Simulation summary

Zr2CrN [P63/mmc] by MACE-MPA-0 (machine-learned potential) -> lowest optical phonon at the zone centre (negative if imaginary) 40.47 cm⁻¹
Ni2TiVO6 [R3] by PBE+U -> energy of formation -2.28 eV/atom
GeSiN2O [Cm, monoclinic], -1% isotropic strain within the (001) plane by DFT-PBE -> lattice constant a 10.17 Å, lattice constant b 2.976 Å, lattice constant c 4.838 Å, density 3.690 g/cm³, mean distance to the nearest neighbour 1.709 Å, shortest distance from N to its first shell of neighbours 1.748 Å
intermetallic Zr2Ta3 [R-3m, rhombohedral] by DFT-PBEsol -> volume 19.1 Å³/atom
cobalt nickel oxide (CoNiO2) [P2/m, monoclinic], +1.2% isotropic strain within the (001) plane by DFT (LDA) (remark: doubtful) -> density of states within about 0.4 eV of the Fermi level 0.999 states/eV per atom
barium titanium ruthenium oxide (Ba2TiRuO6) [P4/mmm, tetragonal] by DFT-HSE06 -> largest spin moment on one atom 0.580 μB
WCrSiN [Pmm2, orthorhombic], constrained to the WMoSiN lattice by revPBE -> net moment 0.33 μB/atom
WVMo2O8 [Pmmm] by DFT-PBEsol -> density of states within about 0.4 eV of the Fermi level 0.508 states/eV per atom
magnesium zinc oxide (MgZn2O3) [I-4m2, tetragonal], -1.2% isotropic strain within the (001) plane by SevenNet-l3i5 (machine-learned potential) -> volume 12.3 Å³/atom
Ga4P3Sb [R3m, rhombohedral] by DFT-PBEsol -> energy of formation -0.28 eV/atom
WNbS2Te2 [P3m1, trigonal], [11-20] axis strained by -3%, remaining dimensions unchanged by rVV10 -> density of states at the Fermi level 0.883 states/eV per atom, energy relative to the unstrained cell 9.435 meV/atom, uniaxial stress, positive in tension -4.374 GPa
magnesium zinc sulfide (MgZnS2) [Cm, monoclinic], ε_biax = +2.4% in the (001) plane, all other strains zero by DFT-r2SCAN -> energy relative to the unstrained cell 11.23 meV/atom, mean in-plane stress, positive in tension 3.510 GPa